DFT-r2SCAN run on RhOF (No. 62) finished: G = 35 GPa, Young's modulus (Y) = 91 GPa
DFT-r2SCAN run on Mg3Al2Si3O12 (Ia-3d) finished: G = 94 GPa, Young's modulus (Y) = 239 GPa [expt.: shear modulus 90 GPa (garnet)]